Simulation summary

Calculations on a rearranged form of α-cristobalite SiO2(101) with NH2, after adsorbing 2.5 HF per nm² (1.63 nm² cell) with r²SCAN+rVV10 (remark: the surface is metastable, as it has a lower form) yield an Ev of the slab's upper half relative to E_vac of -6.10 eV and a lowest unoccupied state in the upper half of the slab, referenced to the vacuum level of -0.87 eV.
With r²SCAN on HSE06 geometries, we obtain for a pair made of a C-for-O substitution and a Ti-for-Hf substitution in hafnium oxide [#29] (charge -1, spin 1/2, on the O site with 3 Hf at a mean 2.10 Å, about C1 symmetry, nucleus: O with 4 Hf at 2.13 to 2.25 Å, 2.86 Å from the atom with the most spin) (remark: this charge is never the stable one; the electron may be partly the host's own; in a test radical the isotropic part was over 25% off the all-electron value) an isotropic hyperfine parameter a for ¹⁷O of -10.8 MHz and a uniaxial hyperfine constant b of the oxygen-17 nucleus (A∥ = a + 2b) of -3.42 MHz.
Calculations on NO adsorbed on Ir(111) with an Cl precoverage of 7.8 nm⁻² (surface cell area 1.03 nm²) with RPBE//rev-vdW-DF2 (remark: the same calculation in rev-vdW-DF2 missed its lab check on clean surfaces; the layer rearranges into a higher form than its reference, and a lower one may exist; the search may have missed a lower arrangement of the layer) yield a binding energy to the surface (negative if bound) of -1.24 eV and a weakening of adsorption relative to the clean surface (positive if weaker) of 0.30 eV.
With harmonic transition-state theory on RPBE//rev-vdW-DF2, we obtain for the reaction Ru(cymene)(tmm)* → Ru(cyclo[C(CH(CH3)2)CHCHC(CH2)CHCH])(tmm)* + H* on Ru(0001) precovered with 7.5 CO per nm² (1.59 nm² cell, cymene: p-cymene, tmm: trimethylenemethane) (remark: any barrier to entering the layer is left out; may be too fast, as any rise to the separated fragments isn't counted) a log10 of the reactive uptake coefficient at 300 °C, excluding site blocking by the layer of -38.1.
Calculations on an F atom (bonded to Si; one of 3 alike) of intact adsorbed SiF3 on pristine Cu(111) (θ = 1.14 nm⁻²) with PBEsol ΔSCF on r²SCAN+rVV10 geometries (remark: not checked against measurements) yield a ΔBE(F 1s) vs. F bonded to H in HF(g) (adsorbate-free surface work function Φ added) of -3.93 eV.
Calculations on ZrCp(NMe2)3 adsorbed on fluorinated anatase TiO2(101), with 5.2 terminal F and 5.2 bridging F per nm² (coverage 0.86 per nm², intact) with r²SCAN+rVV10 (remark: the gap nearly closes, so it's sensitive to the cell and method) yield a total Bader charge summed over the adsorbate atoms, net of nuclear charge of 0.96 e, an adsorption-induced change in vacuum level, ΔE_vac of -2.59 eV and an absolute Hirshfeld spin moment of the adsorbate of 0.97 Bohr magnetons.
With r²SCAN+rVV10, we obtain for the reaction Si-O + CH3OH → Si-OCH3 + H-O of one molecule with one Si-O bond in amorphous La2Si2O7 (at one 1.62 Å bond picked for a low transition state, with the attacked Si bonded to 4 O, and the leaving O to 1 Si and 2 La at angles of 85° and 125° to the bond, at the transition state) (remark: a learned potential made the glass; other bonds change too) a net charge on the attacked Si by Bader partitioning of 3.22 e, a partial charge (Bader) on the leaving O of -1.39 e, an AIM charge on the oxygen atom from the reactant molecule of -1.38 e and a net atomic charge of the transferred H from Bader analysis of 0.60 e.
With DFT-PBEsol, we obtain for the band of the rock of NH2 bonded to Hf and Si (mixed with the Si-N stretch of NH2 bonded to Hf and Si; one mode per cell) at the reacting site before the step N-HfCl2(NH2)* + NH3 → N-HfCl(NH2)2* + HCl (earlier: HfCl4 binds at N-H and loses Cl as HCl, then NH3 replaces the grafted group's Cl with NH2, releasing HCl) on (0001) surface of β-Si3N4 bearing 6.0 NH2 and 6.0 NH per square nanometer (cell area 1.5 nm²) (remark: not checked against measurements) an infrared intensity per cell for polarization perpendicular to the surface of 30 km/mol.